Computed values

- non-crystalline InGaZnO4, O atom (bonded to 2 In and 1 Ga; 2.58 Å from the defect) at an O vacancy holding one H (charge +1; as H on metal; the missing O was bonded to 3 In and 1 Zn; nearest metals Zn at 1.9 Å, In at 2.0 Å, In at 2.4 Å, In at 2.4 Å and Ga at 3.5 Å): LAK on r²SCAN geometries (remark: such values missed their lab check; a learned potential made the glass) quadrupole coupling C_Q of ¹⁷O 5.95 MHz